First-principles data

copper zirconium molybdenum nitride CuZr2MoN4 [P1] / DFT-r2SCAN / theoretical density: 6.69 g cm⁻³ / decomposition energy ΔE_d (compound minus competing phases): 87 meV per atom / energy of cohesion: 6.14 eV/atom / total density of states (TDOS) at E_F: 0.11 per eV per atom
yttrium aluminum silicide YAl2Si2 [P-3m1] / DFT-r2SCAN / E_f: -0.41 eV/atom
strontium scandium oxide Sr3Sc2O6 [Cmcm], (011)-oriented surface / DFT-r2SCAN / specific surface energy: 0.91 J m⁻²
nickel cobalt oxide NiCoO3 [R-3] / r2SCAN+U+rVV10 / maximum atomic magnetic moment μ_max: 1.32 μ_B / volume magnetization μ_0M: 0.27 T / absolute DOS spin polarization at E_F: 100 % / min(E_non-FM) − E_FM: 51.8 meV per magnetic atom
Sr3(AsO4)2 [R-3m] / r2SCAN+rVV10 / theoretical VBM–CBM gap: 5.06 eV
La3CoC3 [P4/mmm] / DFT-PBEsol / theoretical VBM–CBM gap: 0.00 eV
TaVI6 [P42/m] / r2SCAN+U+rVV10 / theoretical VBM–CBM gap: 0.12 eV
niobium copper boride Nb5CuB3 [Pmc2_1] / DFT-r2SCAN / V/N: 12.9 Å3/atom
platinum tin vanadium selenide Pt2SnVSe6 [Pnnm] / r2SCAN+rVV10 (remark: the magnetic order is undecided) / magnetization M: 0.08 Bohr magnetons per atom
cesium erbium indium bromide Cs2ErInBr6 [Fm-3m] / HSE06 under pressure (with r2SCAN+rVV10's cells and pressures) (remark: 4f levels left out) / volume deformation potential a_V of the smallest direct HSE06 gap: 5.45 eV
ZnGeSb2 [R3m] / r2SCAN+D4 / modulus of rigidity (G): 22 GPa / Young's modulus E: 59 GPa
nickel iridium sulfide Ni2Ir2S5 [P6_3/mmc] / r2SCAN+rVV10 / magnetization M: 0.00 Bohr magnetons per atom